{"compound": "F/Al(111) with 1.2 F atoms nm⁻² adsorbed on the originally clean surface", "system": "reaction F(g) → F(surface), 0.83 nm² slab cell", "method": "RPBE//r2SCAN+rVV10", "remark": "r2SCAN+rVV10 missed its lab check", "cumulative average reaction energy up to this coverage, starting from zero [eV]": -4.82}
{"compound": "initially clean bixbyite Y2O3(111) with 6.2 O atoms per nm² each replaced by 2 Cl", "system": "reaction O(surface) + Cl2(g) → 2 Cl(surface) + 1/2 O2(g), 1.94 nm² slab cell", "method": "HSE06//r2SCAN+rVV10", "remark": "not checked against measurements; a rebuilt layer, which a real surface needn't reach", "cumulative average reaction energy up to this coverage, starting from zero [eV]": -1.32}
{"compound": "hydroxylated anatase TiO2(001), with 4.7 terminal OH per nm², after adsorbing 3.1 HCl per nm²", "system": "reaction HCl(g) → HCl(surface, split or whole), 1.28 nm² cell", "method": "rev-vdW-DF2//r2SCAN+rVV10", "remark": "not checked against measurements", "cumulative average reaction energy up to this coverage, starting from zero [eV]": -0.93, "mean ΔE_rxn from 1.6 nm⁻² up to this coverage [eV]": -0.94}
{"compound": "AlN(10-10), with one NH2 on each top Al and one H on each top N, after replacing 4.3 NH2 per nm² by F", "system": "reaction NH2(surface) + HF(g) → F(surface) + NH3(g), 0.93 nm² slab cell", "method": "HSE06//r2SCAN+rVV10", "remark": "not checked against measurements", "cumulative average reaction energy up to this coverage, starting from zero [eV]": -1.38, "mean ΔE_rxn from 2.2 nm⁻² up to this coverage [eV]": -1.28}
{"compound": "rearranged model of amorphous Al2O3 with OH termination in which bromine replaces 1.8 OH groups per square nanometer", "system": "reaction OH(surface) + HBr(g) → Br(surface) + H2O(g), 1.11 nm² slab cell", "method": "rev-vdW-DF2//r2SCAN+rVV10", "remark": "not checked against measurements; a rebuilt layer, which a real surface needn't reach; one patch of a glass that a learned potential made", "cumulative average reaction energy up to this coverage, starting from zero [eV]": -0.06, "mean ΔE_rxn from 0.9 nm⁻² up to this coverage [eV]": 0.19}
{"compound": "4H-SiC(0001), with one H on each top Si atom, after adsorbing 6.1 HCl per nm²", "system": "reaction HCl(g) → HCl(surface, split or whole), 0.98 nm² cell", "method": "r2SCAN+rVV10", "remark": "this method missed its lab check on metals; a rebuilt layer, which a real surface needn't reach; on the hexagonally stacked one of this polytype's two terraces", "cumulative average reaction energy up to this coverage, starting from zero [eV]": -0.42, "mean ΔE_rxn from 4.1 nm⁻² up to this coverage [eV]": -0.05}
{"compound": "surface obtained from clean α-MoO3(010) by exchanging 5.4 O/nm² for 2 F apiece", "system": "reaction O(surface) + F2(g) → 2 F(surface) + 1/2 O2(g), 1.29 nm² slab cell", "method": "HSE06//r2SCAN+rVV10", "remark": "not checked against measurements; a rebuilt layer, which a real surface needn't reach; the slab may be too thin", "cumulative average reaction energy up to this coverage, starting from zero [eV]": -3.52}
{"compound": "pristine m-HfO2(-111) after substitution of S for 10.7 O/nm²", "system": "reaction O(surface) + 1/2 S2(g) → S(surface) + 1/2 O2(g), 1.31 nm² slab cell", "method": "r2SCAN+rVV10", "remark": "not checked against measurements; a rebuilt layer, which a real surface needn't reach", "cumulative average reaction energy up to this coverage, starting from zero [eV]": 2.20}